First-principles data

Crystal; Symmetry; Case; Theory; Remark; lg(D_⊥c/(cm²/s)) of Ca, net-transport non-tracer diffusivity, T = 300 °C; lg(D_⊥c/(cm²/s)) of Ca, net-transport non-tracer diffusivity, T = 400 °C
CaSi2; R-3m; 0.2 at.% excess Ca; RPBE + transition-state theory with r2SCAN vibrations; "the same calculation in r2SCAN missed its lab check on diffusion in compounds; a lower path may exist"; -24.0; -19.9